First-principles data

## twofold-coordinated O with a dangling bond (bonded to two Hf) near the a-HfO2/monolayer-MoS2 interface, 1.2 Å from interface 1 on the amorphous HfO2 side
HISS results
remark: one site in one model; a metastable level in HSE06; the glass itself may hold the carrier; the same calculation in HSE06 missed its lab check
trap energy above the valence band of 1L MoS2, +1/0 transition: 0.60 eV
trap energy above the valence band of 1L MoS2, 0/-1 transition: 0.19 eV

## an O vacancy near the interface of amorphous SiO2 on monolayer MoS2, 2.7 Å into the amorphous SiO2 from interface 1, at a site bonded to 2 Si
HSE06+D3(BJ) results
remark: one site in one model; one charge is only metastable; this method missed its lab check
trap energy above the valence band of 1L MoS2, +1/0 transition: -0.31 eV
transition level below conduction band of monolayer MoS2 (+1/0): 2.43 eV
thermodynamic transition level ε(+1/0) relative to the valence band maximum of amorphous SiO2: 2.40 eV
(+1/0) charge transition level below the CBM of amorphous SiO2: 5.07 eV